{"compound": "BeGeN₂", "space_group": "I4̄2d, no. 122", "method": "DFT (PBE)", "volume [Å³ per atom]": 9.4}
{"compound": "SrEuS₂", "space_group": "R3̄m, no. 166", "method": "r2SCAN meta-GGA", "calculated density [g cm⁻³]": 4.74, "energy above the convex hull of competing phases [meV atom⁻¹]": 13, "cohesive energy of the solid [eV/atom]": 4.92, "DOS at the Fermi level [per eV per atom]": 0.22}
{"compound": "DyPtAl", "space_group": "P6̄2m, no. 189", "method": "DFT (PBE)", "E_form [eV/atom]": -1.13}
{"compound": "Ag8O7", "space_group": "I-4m2", "method": "r2SCAN meta-GGA", "largest atomic magnetic moment [Bohr magnetons]": 0.57, "magnetisation μ_0M [T]": 0.06, "modulus of the electron spin polarization P(E_F) [%]": 24, "ferromagnetic stabilization energy relative to the lowest competing magnetic order [meV per magnetic atom]": 12}
{"compound": "Ti₄BeB", "space_group": "P4/nbm, no. 125", "method": "r2SCAN meta-GGA", "E_form [eV/atom]": -0.22}
{"compound": "MgTiNi₂", "space_group": "Fm3̄m, no. 225", "method": "r2SCAN meta-GGA", "volume [Å³ per atom]": 13.3}
{"compound": "Ba₂SrWO₆", "space_group": "R3̄, no. 148", "method": "HSE06 hybrid DFT", "calculated minimum direct band gap [eV]": 4.47}
{"compound": "Al5C3N", "space_group": "P63mc", "system": "compare: mixture", "method": "PBE against the same mixture", "PBE energy relative to the mixture of competing phases [meV atom⁻¹]": 49}